{"formula": "L10 PdCu", "sg": "P4/mmm, no. 123", "xc": "GGA-PBE", "remark": "doubtful: the cell and its end members may not have kept one structure", "energy of mixing from Pd and Cu in the Fm-3m structure [meV/atom]": -118.1}